Calculated properties

Calculations on AlInP2(112) (P-4m2) [zincblende (110)] covered by LaZn5(10-10) (P6/mmm) with r2SCAN+rVV10 (remark: this method failed a lab check: work of separation) yield a work of separation W_sep of 2.04 J/m².
Calculations on the interface of AlAs with In0.125Ga0.875As0.5P0.5 on a (001) GaAs substrate with HSE06 + spin-orbit coupling yield an Ec(In0.125Ga0.875As0.5P0.5) - Ec(AlAs) of 0.043 eV, an Ev(AlAs) - Ev(In0.125Ga0.875As0.5P0.5) of -0.406 eV, a calculated band gap of AlAs of 1.971 eV and a calculated band gap of In0.125Ga0.875As0.5P0.5 of 1.608 eV.
Calculations on MnTe(10-10) (P63/mmc) covered by ZrSiO4(100) (I41/amd) with r2SCAN+rVV10 yield a work of separation W_sep of 0.38 J/m², a shortest interatomic distance across the interface of 2.07 Å and a dipole potential step across the interface of -0.62 eV.
With r2SCAN meta-GGA, we obtain for Te in place of Si at the interface of SiO2 on Si(001), model with a dimer (1.69×10¹⁴ per cm²) (remark: another sort of site lies lower; energies inside the oxide are probably several eV too high; a lone dopant may differ; an idealized interface; this method failed its lab check) an interface O-site substitution energy relative to the main interface site of -1.19 eV, an E(Si site, bulk SiO2) − E(main interface site) of 5.62 eV and an E(O site, bulk SiO2) − E(main interface site) of -0.59 eV.
With r2SCAN+rVV10, we obtain for CdGeAs2(100) (I-42d) covered by CdSnP2(100) (I-42d), fit 3 an ideal work of separation of 1.67 J/m², a shortest interatomic distance across the interface of 2.34 Å and a potential energy step across the interfacial dipole layer of 0.02 eV.
Calculations on I4/mmm NbGa3(101) on R3m Sb2TeSe2(0001) with r2SCAN+rVV10 yield a shortest interatomic distance across the interface of 2.54 Å.
With r2SCAN+rVV10, we obtain for CuZn(110)/C-ended tungsten carbide-type WC(0001) a work of separation W_sep of 4.09 J/m², a work of adhesion (limited to the metal's work of cohesion) of 3.23 J/m², a contact angle θ of 0 ° and an interfacial separation of 1.51 Å.
With r2SCAN+rVV10, we obtain for TiN(001) on Re-ended ReB2(0001) (rhenium diboride structure) a work of separation W_sep of 2.75 J/m², a work of adhesion (limited to the metal's work of cohesion) of 2.75 J/m², a contact angle θ of 57 ° and an interfacial separation of 2.20 Å.
With r2SCAN with HSE06 band edges, we obtain for the PtTe2/6H-SiC(000-1) interface (remark: this method failed its lab check) an electron barrier height of 1.44 eV and a hole barrier height of 1.47 eV.
Calculations on P63/mmc MoTe2(0001) on Pnma BaCO3(001) with r2SCAN+rVV10 with HSE06 band edges yield an Ev(MoTe2) - Ev(BaCO3) of 0.73 eV and an Ec(MoTe2) - Ec(BaCO3) of -4.32 eV.
With r2SCAN with HSE06 band edges, we obtain for the Ag3Sb/diamond(001) interface (remark: this method failed its lab check) an electron barrier height of 4.13 eV and a hole barrier height of 1.17 eV.
Calculations on a film of Hf2Ge(101) (I4/mcm) on Ba4Sb2O(001) (I4/mmm) with r2SCAN+rVV10 with HSE06 band edges (remark: this method failed a lab check: a barrier's change between two metals on one substrate) yield an electron barrier height of 0.10 eV and a hole barrier height of 0.86 eV.
With r2SCAN meta-GGA, we obtain for Ga3Ta on amorphous Al2O3 (remark: a learned potential made the glass) a vacuum work function of the electrode cleaved from the insulator of 4.310 eV and an ideal work of separation with unrelaxed surfaces of 0.728 J/m².
With r2SCAN with HSE06 band edges, we obtain for the LaNi5/AlGaN2(000-1) interface (remark: this method failed its lab check) an electron barrier height of 2.74 eV and a hole barrier height of 1.44 eV.
Calculations on ScB12 on ZnS(001) with r2SCAN meta-GGA yield an energy per unit interface area of 1.33 J/m².
Calculations on YNi2(111) (Fd-3m) covered by NbRu(110) (P4/mmm) with r2SCAN+rVV10 yield a work of separation W_sep of 3.62 J/m², a shortest interatomic distance across the interface of 2.36 Å and a Φ(NbRu) − Φ(YNi2) of 0.82 eV.